Calculated properties

Compound  Space group  Case  Method  Remark  Result
Y2RuCoSi2  P-4m2  neutral Ru vacancy, 24-atom cell  HSEsol  -  near-Fermi-level density of states (DOS, window half-width ≈ 0.4 eV) 0.395 states/eV per atom
Hf15Te10Br2  No. 8  close dopant pair  PBEsol  doubtful  defect pairing energy (negative when pairing is favourable) 0.038 eV